{"compound": "tetragonal GaAlN₂", "space_group": "P4̄m2, No. 115", "method": "PW91", "theoretical Eg [eV]": 3.06}
{"compound": "tetragonal W₂S₅O", "space_group": "I4/mmm, No. 139", "method": "PET-MAD-S 1.6 (machine-learned potential)", "maximum zone-centre phonon frequency ω_max of the modelled cell [cm⁻¹]": 661.6}
{"compound": "rhombohedral InSc₂AlO₆", "space_group": "R3, No. 146", "method": "DFT-PBE", "hole eff. mass (directional harmonic avg.) [m₀]": 1.740}
{"compound": "rock-salt titanium(IV) carbide(001) slab", "system": "8.6 Å film", "observed": "TiC (Fm-3m): mean surface energy 1.19 J/m² (face)", "method": "DFT-PBE", "surface energy σ [J/m^2]": 1.66}
{"compound": "NbSnPtSe₄S₂", "system": "2D sheet", "method": "DFT-PBEsol", "E_mix (reference: NbSnPtS₆ and NbSnPtSe₆ sheets of the same type) [meV/atom]": 3.161}
{"compound": "monoclinic BiAs (bismuth arsenide)", "space_group": "C2/m, No. 12", "system": "(100) facet, 14.4 Å film", "method": "DFT-PBE", "remark": "doubtful: it includes the strain energy of another functional's geometry", "surface energy σ [J/m^2]": 0.12}
{"compound": "HgPbSTe", "space_group": "R3m", "system": "(11-20) surface, 4.8 Å film", "method": "DFT-PBEsol", "mean nearest-neighbour distance [Å]": 2.645, "slab thickness between the outermost nuclei [Å]": 3.140, "shortest interatomic distance [Å]": 2.572}
{"compound": "hexagonal HfMoN₂(112̄0) slab", "space_group": "P6̄m2, No. 187", "system": "7.4 Å film", "method": "DFT-PBEsol", "DOS within ~0.2 eV of EF [states/eV per atom]": 0.659}
{"compound": "Au", "space_group": "Im-3m", "system": "(111) surface, 5.6 Å film", "method": "DFT-PBEsol", "DOS within ~0.2 eV of EF [states/eV per atom]": 0.223}
{"compound": "orthorhombic TaNbP₂", "space_group": "Pmm2, No. 25", "method": "DFT-PBE", "remark": "doubtful: it includes the strain energy of another functional's geometry", "formation energy per atom [eV/atom]": -1.01}
{"compound": "tetragonal LiAgGa₂Te₄", "space_group": "I4̄, No. 82", "system": "Mn dopant on an Ag site, 1 in 4", "method": "AM05", "theoretical max. energy gap near EF [eV]": 0.859, "theoretical ε(lowest unoccupied) − ε(highest occupied) [eV]": 0.000}
{"compound": "trigonal In₃GaTeSe₃", "space_group": "P3m1, No. 156", "system": "neutral In on the Ga site, 32-atom cell", "method": "PBE+D3(BJ)", "mean outward NN displacement Δr around the defect [Å]": 0.125, "maximum host-atom displacement [Å]": 0.213}
{"compound": "orthorhombic Sn₃SiO₈", "space_group": "Cmmm, No. 65", "system": "neutral O vacancy (next to 3 Sn), 24-atom cell, from the pure elements", "method": "DFT (LDA)", "ΔEf [eV]": 4.39}
{"compound": "chalcopyrite magnesium silicon diphosphide", "method": "DFT (LDA)", "remark": "doubtful: it includes the strain energy of another functional's geometry", "formation energy per atom [eV/atom]": -0.41}
{"compound": "tetragonal K₂TaNbO₆", "space_group": "P4/mmm, No. 123", "system": "neutral O vacancy (next to 2 Nb), 30-atom cell", "method": "DFT (LDA)", "mean outward NN displacement Δr around the defect [Å]": 0.166, "maximum host-atom displacement [Å]": 0.199}
{"compound": "monoclinic AlBP₂(010) slab", "space_group": "Cm, No. 8", "system": "6.6 Å film", "method": "DFT-PBE", "remark": "doubtful: it includes the strain energy of another functional's geometry", "surface energy σ [J/m^2]": 0.89}
{"compound": "BiRuO3", "space_group": "R3c", "method": "DFT-PBE", "formation energy per atom [eV/atom]": -0.89}
{"compound": "monoclinic Nb₅TeSeS₂", "space_group": "Cm, No. 8", "method": "LAK", "remark": "doubtful: it includes the strain energy of another functional's geometry", "formation energy per atom [eV/atom]": -0.68}
{"compound": "trigonal Ge₃Si₅", "space_group": "P3m1, No. 156", "system": "neutral Ge vacancy (site 1 of 3), 32-atom cell", "method": "DFT-PBEsol", "mean outward NN displacement Δr around the defect [Å]": -0.172, "maximum host-atom displacement [Å]": 0.303}
{"compound": "BeZnO2", "space_group": "P3m1", "system": "Li substituting for Zn, 1 in 9", "method": "MACE-MPA-0+D3(BJ) (machine-learned potential)", "substitutional energy [eV]": -0.91}
{"compound": "orthorhombic Na₂CuO₂(010) slab", "space_group": "Immm, No. 71", "system": "9.1 Å film", "method": "DFT-PBE", "surface energy σ [J/m^2]": 0.59}
{"compound": "rhombohedral KCrS₂ (potassium chromium disulfide)", "space_group": "R3̄m, No. 166", "system": "(112̄0) facet, 5.4 Å film", "method": "DFT (LDA)", "remark": "doubtful: it includes the strain energy of another functional's geometry", "surface energy σ [J/m^2]": 0.77}
{"compound": "hexagonal NaAgCO₃", "space_group": "P6₃/mmc, No. 194", "method": "RPBE", "remark": "doubtful: it includes the strain energy of another functional's geometry", "energy of mixing ΔE_mix (reference states: Na₂CO₃ and Ag₂CO₃, both in space group P63/mmc) [meV/atom]": -17.60}
{"compound": "monoclinic Sc₂InN₃", "space_group": "C2/m, No. 12", "method": "DFT-PBE", "theoretical lowest direct bandgap [eV]": 0.846}
{"compound": "Hf4TaS6Te4", "space_group": "P-3m1", "system": "Cl substituting for Te (site 2 of 2), 1 in 16", "method": "r²SCAN+rVV10", "DOS within ~0.4 eV of EF [states/eV per atom]": 0.339}
{"compound": "monoclinic Cd₂Hg₂MgZn₃Se₈", "space_group": "Cm, No. 8", "method": "DFT-PBEsol", "remark": "doubtful: it includes the strain energy of another functional's geometry", "formation energy per atom [eV/atom]": -0.57}
{"compound": "hexagonal LiMg₇(112̄0) slab", "space_group": "P6̄m2, No. 187", "system": "4.8 Å film", "method": "DFT-PBEsol", "remark": "doubtful", "DOS within ~0.2 eV of EF [states/eV per atom]": 0.581}
{"compound": "orthorhombic Ni₂GeSi(100) slab", "space_group": "Pmn2₁, No. 31", "system": "8.4 Å film", "method": "DFT (LDA)", "remark": "doubtful: it includes the strain energy of another functional's geometry", "surface energy σ [J/m^2]": 2.07}
{"compound": "trigonal HfSeTe", "space_group": "P3m1, No. 156", "method": "PBE+D3(BJ)", "cell length a [Å]": 3.795, "unit cell dimension c [Å]": 6.370}
{"compound": "orthorhombic Si₃C₂Ge", "space_group": "C222₁, No. 20", "method": "DFT-PBE", "formation energy per atom [eV/atom]": 0.19}
{"compound": "orthorhombic ZrTiSi₄(010) slab", "space_group": "Amm2, No. 38", "system": "3.6 Å film", "method": "optB88-vdW", "work function Φ [eV]": 4.54}
{"compound": "HfZrSi₂", "system": "(100)-cut slab, about 11 Å thick (on the ordered crystal's own axes)", "method": "DFT-PBEsol", "DOS within ~0.2 eV of EF [states/eV per atom]": 0.538}